DFT results

Within r2SCAN meta-GGA, the 119Sn Mössbauer parameters of B2Bi2Rh6Sn3 (space group P-62m) is found to have a δ(Sn) relative to CaSnO3 or SnO2 of 1.73 mm/s, a quadrupole splitting ΔE_Q of Sn of 1.42 mm/s, a principal EFG component V_zz at the Sn site of -15.1 ×10²¹ V/m² and an asymmetry parameter of the electric field gradient at Sn of 0.94.
Within r2SCAN meta-GGA, Mg6PdBi2 (space group P-62m) is found to have an interband contribution to ε_2 at 3 eV of 15 and an interband contribution to ε_2 at 5 eV of 4.8.
Within r2SCAN meta-GGA, Sr3Pd3Si2 (space group Pnma) is found to have an ω_p of 1.92 eV, a square root of the mean-square Fermi velocity of 2.91 ×10⁵ m/s, a product of resistivity and mean free path of 41.9 ×10⁻¹⁶ Ω m², an ω_p,min of 1.75 eV, a maximum plasma frequency of 2.01 eV and a resistivity scaling figure of merit ρλ for the best axis of 37.9 ×10⁻¹⁶ Ω m².
Within r2SCAN+U, BaO8S2V (space group R-3) is found to have a shortest S–O bond length of 1.48 angstrom, a shortest V–O bond length of 2.15 angstrom and a shortest Ba–O bond length of 2.89 angstrom.
Within r2SCAN meta-GGA, Pb2TiF8 (space group C2/m) is found to have an avg. Bader vol. (Pb) of 21.3 Å3, an avg. Bader vol. (Ti) of 6.5 Å3 and an avg. Bader vol. (F) of 15.6 Å3.
Bi2Mg2Pb (space group P-3m1) was studied in r2SCAN+rVV10, where its Pb 6s electron count per atom (filled states) equals 1.9, its occupied Pb 6s band center relative to the valence band maximum equals -7.84 eV, its Pb 6p electron count per atom (filled states) equals 1.9, its Bi 6s electron count per atom (filled states) equals 1.8, its occupied Bi 6s band center relative to the valence band maximum equals -10.60 eV and its Bi 6p electron count per atom (filled states) equals 4.4.
Mg2Ge (space group P-62m) was studied in r2SCAN meta-GGA, where its average volume per atom equals 19.9 Å^3/atom.
Within r2SCAN meta-GGA, CuS2V (space group P63/mmc) is found to have a B/G of 1.92, a longitudinal sound velocity of 5.36 km s⁻¹, a transverse acoustic velocity of 2.97 km s⁻¹, a mean sound speed of 3.31 km s⁻¹, a Debye temperature of 387 K and a κ_L,min of 0.97 W/(m·K).